Computed values

compound, space group, system, functional, remark, result, lab value
benzotriazole adsorbed on bare Ir(111), -, "adsorbed as the whole molecule, 0.98 per square nanometre", r²SCAN+rVV10, -, net Bader charge on the adsorbate -0.44 e; work function change on adsorption -1.18 eV, -
a-InGaZnO4 obtained at a quenching rate of 270 K ps⁻¹, -, "In atom (bonded to 5 O; 3.83 Å from the defect) at interstitial H (charge -1; as a hydroxyl; nearest metals Ga at 2.4 Å, In at 2.5 Å, Zn at 2.5 Å, In at 2.8 Å and In at 2.8 Å)", HSE06 on r²SCAN geometries, "such values missed their lab check, which had only other elements; a learned potential made the glass; metals trap two of the electrons, and in HSE06 such forms are almost never as stable as charge +1; includes a lasting rearrangement of the glass", quadrupole coupling C_Q of ¹¹⁵In 263 MHz, -
bromellite (BeO), -, "P on the Be site, charge state +3, free-carrier scattering neglected, directionally averaged", HSE06 (partly with r²SCAN force constants) + T-matrix and Boltzmann transport, "the same calculation in r2SCAN missed its lab check on dopants that give free carriers; the defect's scattering is probably a little low; from a small supercell, whose images affect the defect strongly; the force constants are rough", threshold defect concentration (lowering the lattice thermal conductivity at 300 K by 10%) 4.6e+18 cm⁻³; threshold defect concentration (lowering the lattice thermal conductivity at 300 K by 50%) 5.5e+19 cm⁻³, -
dissociation of adsorbed SiCl2I2 into adsorbed SiCl2I and adsorbed I on the Si-terminated (021) surface of C49-TiSi2 (indexed with a < c < b), -, -, RPBE//rev-vdW-DF2, -, energy of the transition state relative to the gas-phase reactant 0.43 eV, -
hydroxyl-covered (0001) face of alpha-Al2O3 bearing 15.3 bridged OH groups per square nanometre, -, "adsorbed product of the step O-H* + InMe3 → O-InMe2* + CH4, adsorbate coverage of 0.73 per nm²", r²SCAN on r²SCAN+rVV10 geometries, the product may have lower forms, shift of the vacuum level by the adsorbate (relative to the adsorbate-free surface) 0.25 eV, -
amorphous SiO2 with 1.4 free OH per nm², -, "one impact of a neutral 5 eV H atom, incident along the normal, on a line that passes 0.34 Å from O 0.6 Å below the top and 1.46 Å from Si 1.2 Å below the top, slab at 0 K, depths below the host's highest atom, negative above it", r²SCAN molecular dynamics, "one trajectory, not a mean; a learned potential made the glass", kinetic energy of the projectile (at 0.3 fs) 5.02 eV; kinetic energy of the projectile (at 2.3 fs) 4.96 eV; kinetic energy of the projectile (at 4.4 fs) 4.50 eV; kinetic energy of the projectile (at 6.7 fs) 3.32 eV; kinetic energy of the projectile (at 8.2 fs) 1.04 eV; kinetic energy of the projectile (at 9.9 fs) 2.82 eV, -
W2C, P-31m, -, r²SCAN+rVV10 on rescaled r²SCAN geometries, -, energy of formation 0.0 eV per atom, W2C (P-3m1): formation enthalpy = -26.4 kJ/mol (298 K)
dissociative ionization of gas-phase GeF(NH2) by electron impact to give Ge(NH2)⁺ + F + 2e⁻, -, -, CCSD(T)//ωB97X-D3(BJ), not checked against measurements, thermochemical threshold energy at 0 K 12.37 eV, -
a-GaZnO (Ga:Zn = 1:5), -, "O atom (bonded to 4 Zn; 2.65 Å from the defect) at interstitial H (charge +1; as a hydroxyl; nearest metals Zn at 2.4 Å, Zn at 2.6 Å, Zn at 2.6 Å, Zn at 3.0 Å and Ga at 3.0 Å)", r²SCAN, "not checked against measurements; a learned potential made the glass; without the cell's charged background, about 0.2 eV higher per unit of positive charge; with the core hole its sign may differ", initial-state O 1s binding-energy shift (relative to its element's mean in the defect-free film) 0.42 eV; initial-state O 1s binding-energy shift (relative to the same atom without the defect) 0.14 eV, -
hydrolytic cleavage of the gallium–phosphorus bond of the GaP model compound Ga(OH)2(H2O)-PH2 by H2O in an aqueous medium, -, "3 extra explicit H2O, pure water, hydrolysis reaction", PBE0-D3(BJ)/SMD//B3LYP-D4, "this method missed its lab check; the change with temperature is unreliable; the metal has fewer neighbors than in many solids, so may react far more easily than its film; the metal may hold too few waters; ωB97M-V's barriers on metals are below measured ones", "log10 of the Eyring rate per bond in s⁻¹ (80 °C, in pure water) 4.2; log10 of the Eyring rate per bond in s⁻¹ (160 °C, in pure water) 4.5", -
"single Al interstitial in amorphous SiOₓ, x = 1.5", -, average of the lowest-energy sites of the cells, r²SCAN+rVV10 on r²SCAN geometries, not checked against measurements; the glass is a bond-switching model, transition level above valence band (+1/0) 1.30 eV, -
amorphous In-Ga-Zn oxide (In:Ga:Zn = 5:1:6), -, "Zn atom (bonded to 4 O; 3.77 Å from the defect) at an O vacancy holding one H (charge +1; as H on metal; the missing O was bonded to 2 In and 2 Zn; nearest metals Zn at 1.9 Å, In at 2.0 Å, In at 2.2 Å, Zn at 2.4 Å and Zn at 3.0 Å)", r²SCAN, "not checked against measurements; a learned potential made the glass; without the cell's charged background, about 0.2 eV higher per unit of positive charge; with the core hole its sign may differ", initial-state Zn 1s binding-energy shift (relative to its element's mean in the defect-free film) -0.63 eV; initial-state Zn 1s binding-energy shift (relative to the same atom without the defect) 0.05 eV, -